DFT results

revTPSS predicts that a 2D sheet of ordered SiAs$_{0.5}$P$_{0.5}$ (+1% biaxial strain in its plane) (remark: doubtful) has an ionization potential (IP) of 5.80 eV.
GGA-PBEsol gives LaYTa$_2$O$_8$ (#5) a bulk elastic modulus of 152 GPa.
AM05 predicts that ZrSiO$_4$ (#65) has a theoretical band gap E$_g$ of 1.33 eV. In experiments on ZrSiO4 (body-centred tetragonal, I41/amd), the band gap is 6.5 eV (approximate experimental value).
LDA predicts that Li$_7$NbAs$_4$ (#15) has a theoretical direct band gap of 1.477 eV.